Computed values

W2O3Se3 (space group Cmm2, #35), external pressure of 2 GPa
functional: PBE+D3(BJ)
ΔV/V: -10.53 %

InTaSe4 (space group P-6m2, #187), external pressure of 1 GPa
functional: r2SCAN+D3(BJ)
ΔV/V: -2.819 %

TiRuIrAl (space group P4mm, #99), external pressure of 6 GPa
functional: DFT (PBEsol)
ΔV/V: -2.350 %

HfZrSi2O8 (space group I-4m2, #119), external pressure of 10 GPa
functional: DFT (PBEsol)
ΔV/V: -3.972 %

Sn2PtS4Se2 (space group P3m1, #156), external pressure of 1 GPa
functional: PBE+D3(BJ)
ΔV/V: -2.864 %

MgGeO3 (space group I4/mcm), at 5 GPa
functional: DFT (PBE)
ΔV/V: -2.582 %

Ca2AlTaO6 (space group I4/m, #87), external pressure of 16 GPa
functional: DFT-LDA
ΔV/V: -6.747 %

KNaFeF4 (space group I4mm, #107), external pressure of 6 GPa
functional: DFT (PBEsol)
ΔV/V: -9.420 %

Ca3NiReSe7 (space group I4mm, #107), external pressure of 4.5 GPa
functional: DFT (PBEsol)
ΔV/V: -7.883 %

In4NPAs2 (space group P-42m, #111), external pressure of 0.5 GPa
functional: DFT (PBEsol)
ΔV/V: -0.673 %

Sr2PtTeO6 (space group I4/m, #87), external pressure of 2 GPa
functional: DFT (PBE)
ΔV/V: -1.360 %

Ag3Sn (space group P-6m2, #187), external pressure of 10 GPa
functional: DFT-LDA
ΔV/V: -7.456 %

paraelectric LN, external pressure of 20 GPa
functional: DFT (PBE)
ΔV/V: -10.06 %

TiWGe (space group P-62m), at 3 GPa
functional: r2SCAN meta-GGA
ΔV/V: -1.492 %

InAlSe3 (space group R-3c, #167), external pressure of 8 GPa
functional: DFT (PBE)
ΔV/V: -10.62 %

LuAuSn (space group P63mc), at 3 GPa
functional: DFT (PBEsol)
ΔV/V: -3.082 %